* RuAl [Pm-3m], W on Al's site at the antiphase boundary on (110), with a shift of 1/2[1-11], after sliding sideways from the ideal structure: RPBE on r²SCAN geometries (remark: not checked against measurements) segregation energy (on the site nearest the fault plane, negative if bound) 0.299 eV, segregation energy (on the lowest site near the fault, negative if bound) 0.024 eV
* an N vacancy near the interface of SiO2 on GaN(1-100), 1.8 Å into the GaN from interface 2, at a site bonded to 4 Ga: HISS (remark: one site in one model; one charge is only metastable; the same calculation in HSE06 missed its lab check) transition level above valence band of GaN (-1/-3) 5.24 eV
* amorphous In-Ga-Zn oxide (In:Ga:Zn = 2:1:1), O atom (bonded to 2 In, 1 Ga and 1 Zn; 3.02 Å from the defect) at an O vacancy (charge 0; the missing O was bonded to 3 In and 1 Ga; nearest metals In at 1.5 Å, In at 1.9 Å, Ga at 2.4 Å, In at 2.8 Å and Zn at 3.2 Å): LAK on r²SCAN geometries (remark: such values missed their lab check; a learned potential made the glass; includes a lasting rearrangement of the glass) quadrupole coupling C_Q of ¹⁷O 1.98 MHz
* amorphous In-Ga-Zn oxide (In:Ga:Zn = 3:1:2), O atom (bonded to 2 In and 2 Zn at 1.86 to 2.35 Å), defect-free, quenched sample 3: r²SCAN with semicore states (remark: such values missed their lab check; a learned potential made the glass) quadrupole coupling C_Q of ¹⁷O -3.16 MHz
* Al(Me-amd)(C2H5)2 adsorbed on Al/Sc-terminated Al3Sc(111), Me-amd: N,N'-dimethylacetamidinate: r²SCAN+rVV10//rev-vdW-DF2 (remark: the same calculation in rev-vdW-DF2 missed its lab check on binding energies) harmonic free energy of adsorption at 10 Pa (200 °C) 0.20 eV, harmonic free energy of adsorption at 10 Pa (300 °C) 0.55 eV, harmonic free energy of adsorption at 10 Pa (400 °C) 0.89 eV
* amorphous 1:2:1 indium-gallium-zinc oxide, O atom (bonded to 2 In, 1 Ga and 1 Zn; 3.90 Å from the defect) at interstitial H (charge +1; as a hydroxyl; nearest metals Ga at 2.4 Å, Zn at 2.7 Å, In at 2.7 Å, Ga at 2.8 Å and In at 3.0 Å): DFT (r2SCAN) (remark: not checked against measurements; a learned potential made the glass; without the cell's charged background, about 0.2 eV higher per unit of positive charge; with the core hole its sign may differ) initial-state O 1s binding-energy shift (relative to its element's mean in the defect-free film) 0.73 eV, initial-state O 1s binding-energy shift (relative to the same atom without the defect) 0.15 eV
* clean Si(001)-2×1, reaction Si3H8(g) → Si2H5* + SiH3* (dissociative adsorption; the two halves go to facing atoms of two dimer rows) at whichever two nearby dimer atoms give the lowest path (bare Si and bare Si), 2.36 nm² cell: transition-state theory on RPBE//r²SCAN+rVV10 (remark: r2SCAN+rVV10 missed its lab check on barriers; a lower path may exist; a state with two lone dangling bonds may have a lower, spin-polarized form; its electronic state is in doubt) log10 of the rate of crossing the barrier in s⁻¹ (from the gas at 1 Torr, per free site, 400 °C) -9.6, log10 of the rate of crossing the barrier in s⁻¹ (from the gas at 1 Torr, per free site, 600 °C) -7.0, log10 of the rate of crossing the barrier in s⁻¹ (from the gas at 1 Torr, per free site, 800 °C) -5.4, log10 of the rate of crossing the barrier in s⁻¹ (from the gas at 1 Torr, per free site, 1000 °C) -4.2
* bare Mo(110) slab, reaction Ru(EtCp)2 → C14H17Ru* + H* (by C-H scission; Ru(EtCp)2 = bis(ethylcyclopentadienyl)ruthenium) at a full inhibitor layer of bis(dimethylamino)dimethylsilane (bound by SiMe2(NMe2)2 → SiC6H17N2* + ½ H2; 2.0 per nm²), cell footprint 1.54 nm²: optB88-vdW//r²SCAN+rVV10 (remark: not checked against measurements; the inhibitors move aside, over an unknown barrier) reaction energy (from the separated reactants to the adsorbed products) -0.89 eV
* CH$_{2}$CH$_{2}$OH adsorbed on the Ir(111) surface precovered with 11.6 × 10^14 F atoms/cm², 1.03 nm² of surface per periodic cell: rev-vdW-DF2 shortest bond from adsorbate C to surface Ir 2.12 Å, shortest bond from adsorbate O to surface Ir 2.12 Å, longest C-H bond length within the adsorbate 1.13 Å, C-C bond length within the adsorbate 1.49 Å, C-O bond length within the adsorbate 1.46 Å, O-H bond length within the adsorbate 1.00 Å
* gas-phase reaction SiF3(hmds) → SiF3 + hmds, hmds: bis(trimethylsilyl)amido: ωB97M(2)//PBE0-D3(BJ) (remark: not checked against measurements) bond dissociation enthalpy at 298 K 525.2 kJ/mol
* aq. H$_{2}$O$_{2}$ oxidation of Ga(OH)$_{2}$(H$_{2}$O)-PH$_{2}$ (Ga-P bond, GaP cluster model), stepwise oxidation mechanism, 3 additional explicit waters, etchant concentration 1 mol/L: PBE0-D3(BJ)/SMD//B3LYP-D4 (remark: this method missed its lab check; includes the metal's uptake of water; the metal may hold too few waters) Gibbs energy of the reactant complex relative to the separated reactants (25 °C) -16.7 kJ/mol, Gibbs energy of the first transition state relative to the separated reactants (P-O forms, O-O breaks and 2 H transfers, 25 °C) 84.7 kJ/mol, Gibbs energy of the first intermediate relative to the separated reactants (with the bond whole and no new group other than water on the metal after the oxidant has split, 25 °C) -325.7 kJ/mol, Gibbs energy of the second transition state relative to the separated reactants (Ga-O forms, 25 °C) -300.0 kJ/mol, Gibbs energy of the second intermediate relative to the separated reactants (with the bond whole and a new group other than water on the metal after the oxidant has split, 25 °C) -310.3 kJ/mol, Gibbs energy of the product complex relative to the separated reactants (25 °C) -337.4 kJ/mol
* dried amorphous SiO$_{2}$ with strained, exposed Si sites, 1.4 free OH/nm² and adsorbed HfBr$_{4}$, coverage 0.69 per nm², reacted: split into HfBr3 (on O and Si) and Br (on Si), 1 Br-Hf bond opened: RPBE-D3//r²SCAN+rVV10 (remark: the same calculation in r2SCAN+rVV10 missed its lab check; one small patch, and a learned potential made the glass; the surface is metastable, as it has a lower form; other products may be lower) reactive adsorption energy from the gas (negative if exothermic) -3.22 eV
* fluorinated monoclinic HfO$_{2}$($\bar{1}$11) surface (18.3 F/nm²), surface Hf atom (bonded to 4 F and O, and to 2 N of the adsorbate; 0.1 Å below the adsorbate-free surface's top heavy atom) beside intact adsorbed SiMe2(NMe2)2, adsorbed at a surface density of 0.76 × 10¹⁴ per cm²: PBEsol ΔSCF on r²SCAN+rVV10 geometries (remark: its lab check passed, but had no case like this; the surface is metastable, as it has a lower form; a bond of the surface opens; less sure for a transition metal in a compound) core-level Hf 4f7/2 binding-energy shift (relative to the substrate's own line) 1.10 eV
* the gas-phase dissociative ionization e⁻ + EtCHO → CH2CH2CHO + H⁺ + 2 e⁻, parent molecule: propanal: r²SCAN-D4//ωB97X-D3(BJ) thermochemical threshold energy at 0 K 17.68 eV
* amorphous In-Ga-Zn oxide (In:Ga:Zn = 10:1:1), O atom (bonded to 3 In; 3.20 Å from the defect) at an O vacancy (charge +2; the missing O was bonded to 2 In and 1 Zn; nearest metals In at 2.1 Å, Zn at 2.2 Å, In at 2.6 Å, In at 3.3 Å and In at 3.4 Å): LAK on r²SCAN geometries (remark: such values missed their lab check; a learned potential made the glass) quadrupole coupling C_Q of ¹⁷O 4.71 MHz
* F-covered InP(110) at a coverage of 4.1 F atoms/nm², starting from the clean surface, simulation cell with a 1.47 nm² cross-section parallel to the surface: r²SCAN+rVV10 (remark: a rebuilt layer, which a real surface needn't reach) mean Bader charge (added F bonded to 1 P) -0.82 e, mean F-P bond length (added F bonded to 1 P) 1.561 Å
* gaseous IrO2Cl, name: chlorodioxoiridium: ωB97X-D3(BJ) Hirshfeld charge on the Ir atom 0.54 e, Hirshfeld charge on each O atom -0.21 e, Hirshfeld charge on the Cl atom -0.12 e
* Cl on O's site in amorphous Ga-Zn oxide (Ga:Zn = 1:5), at an O site originally bonded to Ga at 1.84 Å, Zn at 1.96 Å, Zn at 2.06 Å, Zn at 2.15 Å, Fermi level at the conduction band minimum, against ½Cl2 and ½O2: DFT (r2SCAN) (remark: a learned potential made the glass; not checked against measurements; one site in one model) formation energy (charge +1) 1.57 eV
* gaseous WFCl, name: chlorofluorotungsten: ωB97X-D3(BJ) (remark: a ground state's spin is unsure) W-F distance 1.840 Å, W-Cl distance 2.211 Å, Cl-W-F angle 179 degrees
* zinc-blende SiGe, vacancy on the silicon sublattice (VSi), ordered compound, not a random alloy, M$_{tot}$(q = +1) = 1 μB, M$_{tot}$(q = 0) = 0 μB: DD-r²SCAN (remark: the spin is unsure; a lower electronic state was found; such values missed their lab check) vertical emission energy if radiative (electron capture at charge +1) 0.74 eV, vertical photoionization energy (hole release from charge +1) 0.35 eV
* amorphous 1:3:2 indium-gallium-zinc oxide, In atom (neighbours O at 2.11, 2.14, 2.14, 2.16 and 2.35 Å; nearest metal Ga at 2.97 Å; 2.27 Å from the defect) at an O vacancy (charge +2; the missing O was bonded to 1 In, 1 Ga and 1 Zn; nearest metals Zn at 1.7 Å, Ga at 2.0 Å, In at 2.3 Å, Ga at 2.6 Å and Ga at 2.8 Å): DFT (r2SCAN) (remark: such values missed their lab check, which had only other elements; a learned potential made the glass) quadrupole coupling C_Q of ¹¹⁵In 143 MHz, field-gradient asymmetry η 0.80
* Pca21-phase HfO$_{2}$ with Ta on 12.5% and vacancies on 3.12% of the cation sites, the vacancies compensating the dopant charge, stress-free, Hf$_{27}$Ta$_{4}$O$_{64}$ SQS supercell, one configuration: DFT (LDA) (remark: not checked against measurements) mean optical permittivity 5.29
* the gas-phase reaction AuMe(PMe3) → AuMe + PMe3: PBE0-D3(BJ) Au-P distance to the leaving ligand in the reactant 2.284 Å, total Wiberg-Mayer bond order to the leaving ligand 0.49, relaxed force constant of the bond that breaks 177 N/m, Bader charge on the leaving ligand in the reactant 0.36 e, electronic dissociation energy to unrelaxed fragments 209 kJ/mol
* interstitial C near the interface of SiO2 on 4H-SiC(11-20), 4.7 Å into the amorphous SiO2 from interface 1, bonded to 2 O + 1 Si at charge +2, bonded to 1 O + 2 Si at charge -2, Fermi level at the VBM of 4H-SiC, against graphite: HISS (remark: one site in one model; includes a wider rearrangement of the stack; not checked against measurements) formation energy (charge 0) 4.82 eV